PbGe (space group F-43m), (110) surface, 6.8 Å film; LDA; DOS near E$_{F}$ (about ±0.2 eV) 0.438 states/eV per atom
TiNbO4 (space group I-4m2); BLYP; DOS near E$_{F}$ (about ±0.2 eV) 0.623 states/eV per atom; spin polarisation near the Fermi level 67.68 %; maximum local spin moment 0.447 μB
fluorite-type H$_{2}$La (space group Fm$\bar{3}$m, no. 225), (110) face, 4.0 Å film; GGA-PBEsol; DOS near E$_{F}$ (about ±0.2 eV) 0.435 states/eV per atom
C$_{4}$Mg$_{3}$Ru (space group Immm, no. 71), (100) face, 5.1 Å film; r2SCAN+D3(BJ); DOS near E$_{F}$ (about ±0.2 eV) 0.521 states/eV per atom
Cu3Ni (space group Pm-3m); GGA-PBEsol; DOS near E$_{F}$ (about ±0.2 eV) 0.520 states/eV per atom
PdSe$_{6}$Ta$_{2}$ (space group C2/m, no. 12); r2SCAN+D3(BJ); DOS near E$_{F}$ (about ±0.2 eV) 0.134 states/eV per atom
Te (space group Cmmm); LDA; DOS near E$_{F}$ (about ±0.2 eV) 0.546 states/eV per atom; average v$_{F}$ 16.12 10⁵ m/s
1T-TiSe2 (space group P-3m1), sheet, 1 layer; r²SCAN; DOS near E$_{F}$ (about ±0.2 eV) 0.250 states/eV per atom
Ta$_{2}$W (space group Fmmm, no. 69), (010) face, 6.9 Å film; GGA-PBEsol; DOS near E$_{F}$ (about ±0.2 eV) 1.060 states/eV per atom
CoFe (space group Pm-3m), (110) surface, 9.9 Å film; r²SCAN; DOS near E$_{F}$ (about ±0.2 eV) 0.396 states/eV per atom; spin polarisation near the Fermi level -38.86 %; maximum local spin moment 3.091 μB
Cd$_{2}$SSe (space group P4/nmm, no. 129), (100) face, 6.0 Å film; r²SCAN; DOS near E$_{F}$ (about ±0.2 eV) 0.178 states/eV per atom
Ag, (10-10) film, about 10 Å thick, with Pd for the outermost Ag; GGA-PBE; DOS near E$_{F}$ (about ±0.2 eV) 0.327 states/eV per atom
orthorhombic NiGe (space group Pnma), (001) surface, 8.6 Å film; GGA-PBE (remark: doubtful); DOS near E$_{F}$ (about ±0.2 eV) 0.484 states/eV per atom
L12 LaPd$_{3}$ (space group Pm$\bar{3}$m, no. 221), (111) face, 4.8 Å film; GGA-PBE; DOS near E$_{F}$ (about ±0.2 eV) 0.324 states/eV per atom
CuNi$_{2}$Sn (space group Ama2, no. 40), (100) face, 8.5 Å film; GGA-PBEsol; DOS near E$_{F}$ (about ±0.2 eV) 0.661 states/eV per atom
N$_{2}$TaW (space group P$\bar{6}$m2, no. 187), (11$\bar{2}$0) face, 4.3 Å film; GGA-PBE; DOS near E$_{F}$ (about ±0.2 eV) 0.911 states/eV per atom
AuGaLi$_{4}$Mg$_{2}$ (space group R3m, no. 160), (11$\bar{2}$0) face, 6.9 Å film; GGA-PBE (remark: doubtful); DOS near E$_{F}$ (about ±0.2 eV) 0.491 states/eV per atom
L10 NiFe (space group P4/mmm), (110) surface, 3.6 Å film; vdW-DF2; DOS near E$_{F}$ (about ±0.2 eV) 1.028 states/eV per atom; spin polarisation near the Fermi level -67.63 %; maximum local spin moment 2.990 μB
Ge$_{2}$LaNi$_{2}$ (space group I4/mmm, no. 139); LDA; DOS near E$_{F}$ (about ±0.2 eV) 0.781 states/eV per atom
AgCa, (001) film, about 14 Å thick, with Au for the outermost Ag; WC; DOS near E$_{F}$ (about ±0.2 eV) 0.603 states/eV per atom
Be$_{2}$CaGe$_{2}$ (space group P4/nmm, no. 129), (100) face, 10.1 Å film; LDA; DOS near E$_{F}$ (about ±0.2 eV) 0.351 states/eV per atom
awaruite (FeNi$_{3}$); GGA-PBE; DOS near E$_{F}$ (about ±0.2 eV) 0.766 states/eV per atom; average v$_{F}$ 3.165 10⁵ m/s; spin polarisation near the Fermi level -60.84 %; maximum local spin moment 2.899 μB [experiment: ordered moment = 2.99 μB (Cu3Au type, for Fe, ordered state)]
As$_{2}$Fe$_{2}$LiZn (space group Pmma, no. 51), (110) face, 5.8 Å film; GGA-PBEsol (remark: doubtful); DOS near E$_{F}$ (about ±0.2 eV) 0.942 states/eV per atom
Ir5CoAl6 (space group Cmmm), (010) surface, 19.1 Å film; r²SCAN; DOS near E$_{F}$ (about ±0.2 eV) 0.243 states/eV per atom; spin polarisation near the Fermi level -4.31 %; maximum local spin moment 1.151 μB
FeNiB2 (space group Pmn21), (010) surface, 10.2 Å film; r²SCAN; DOS near E$_{F}$ (about ±0.2 eV) 0.606 states/eV per atom
Pd2GeSi (space group Pmn21), (100) surface, 3.5 Å film; GGA-PBE; DOS near E$_{F}$ (about ±0.2 eV) 0.464 states/eV per atom
Ge$_{2}$HfNi (space group Pmn2$_{1}$, no. 31), (100) face, 5.8 Å film; GGA-PBE; DOS near E$_{F}$ (about ±0.2 eV) 0.575 states/eV per atom
HfNbS$_{4}$ (space group P2/m, no. 10), sheet, 3 layers; LDA (remark: doubtful); DOS near E$_{F}$ (about ±0.2 eV) 0.409 states/eV per atom
Ag2F (space group P-3m1), (10-10) surface, 10.0 Å film; MS2; DOS near E$_{F}$ (about ±0.2 eV) 0.102 states/eV per atom
AgTh$_{2}$ (space group I4/mcm, no. 140), (101) face, 9.1 Å film; GGA-PBEsol; DOS near E$_{F}$ (about ±0.2 eV) 1.360 states/eV per atom
BFe, (001) film, about 7 Å thick, with Ga for the outermost B; PW91; DOS near E$_{F}$ (about ±0.2 eV) 0.682 states/eV per atom; spin polarisation near the Fermi level -29.56 %; maximum local spin moment 1.774 μB
L12 Ir$_{3}$Nb, (111) face, 6.8 Å film; PW91; DOS near E$_{F}$ (about ±0.2 eV) 0.839 states/eV per atom